Computed values

* monoclinic HfO2, Sc–Cu complex (Sc_Hf–Cu_i), global-minimum configuration found for each charge state: HSE06 hybrid DFT (remark: not checked against measurements) change in defect formation energy at -1.5% volumetric strain under hydrostatic deformation, charge state +2, Fermi level at the VBM 106 meV, change in defect formation energy at +1.5% volumetric strain under hydrostatic deformation, charge state +2, Fermi level at the VBM -132 meV, strain-induced shift in formation energy under -2% in-plane biaxial strain on (001), q = +2, E_F = E_VBM 171 meV, strain-induced shift in formation energy under +2% in-plane biaxial strain on (001), q = +2, E_F = E_VBM -254 meV, ΔE^f (q = +2, E_F = E_v, σ ∥ [100], ε = -1%) 48 meV, ΔE^f (q = +2, E_F = E_v, σ ∥ [100], ε = +1%) -54 meV